Computed values

Calculations on P42/nmc-phase ZrO2 whose cation sites are 6.25% Y and whose O sites are 1.56% vacant, the vacancies compensating the dopant (no applied stress, one SQS realization with cell contents Zr30Y2O63) with HSE06 (remark: the same calculation in r2SCAN+rVV10 missed its lab check) yield an average clamped static dielectric constant of 43.4, a smallest principal component of the clamped static dielectric tensor of 20.9, an intermediate principal clamped static permittivity ε^S of 53.5 and a greatest principal value of the static relative permittivity tensor at zero strain change of 55.8. With r2SCAN+rVV10, we obtain for P42/nmc-phase Hf0.5Zr0.5O2 whose cation sites are 3.12% Sr and whose O sites are 1.56% vacant, the vacancies compensating the dopant (polar-phase (111) in-plane lattice, ε∥ = -3%, this phase in its lowest-energy epitaxial orientation, single quasirandom Zr16Hf15SrO63 supercell) (remark: this method missed its lab check; the tetragonal cell is distorted, and is tetragonal only on average) an average clamped static dielectric constant of 23.4, a static permittivity normal to the film at fixed strain, with its fourfold axis at about 55° to the film's normal of 21.8, a smallest principal component of the clamped static dielectric tensor of 17.8, an intermediate principal clamped static permittivity ε^S of 25.0 and a greatest principal value of the static relative permittivity tensor at zero strain change of 27.5.